DFT results

Within PBEsol ΔSCF on r2SCAN+rVV10 geometries, a surface Hf atom (bonded to 6 O, and to Cl of the adsorbate; 2.4 Å below the adsorbate-free surface's top heavy atom) beside reacted HCl (split into Cl (on Hf) and H (on O)) on hydroxylated monoclinic (-111) HfO2 with surface densities of 2.3 × 10¹⁴ cm⁻² terminal OH, 2.3 × 10¹⁴ cm⁻² bridging OH and 2.3 × 10¹⁴ cm⁻² H2O (at a coverage of 0.76/nm²) (remark: its lab check passed, but had no case like this; other products may be lower; less sure for a transition metal in a compound) is found to have a Hf 4f7/2 CLS relative to the substrate component of 0.22 eV.